We ran r²SCAN on HfN6Ti4 [Cmcm, #63] and found that its worst-axis ρ_0λ is 52.1 ×10⁻¹⁶ Ω m².

When K4S8U3Zr [R-3m, #166] is calculated with r2SCAN+rVV10, the magnetic moment is 0.00 μB per atom.

We ran r²SCAN on Co5Rh [Cmmm, #65] and found that its Drude plasma frequency is 6.65 eV, its root-mean-square Fermi velocity is 5.07 ×10⁵ m/s, its resistivity–mean free path product (ρλ) is 6.72 ×10⁻¹⁶ Ω m², its minimum plasma frequency is 6.63 eV, its maximum Drude plasma frequency is 6.69 eV and its ρ_0λ along the best axis is 6.43 ×10⁻¹⁶ Ω m².

When Hg3K2S8Si2 [C2, #5] is calculated with HSE06, the calculated smallest direct gap is 3.08 eV, the calculated band gap including spin-orbit coupling is 2.43 eV and the calculated direct band gap with SOC is 3.07 eV.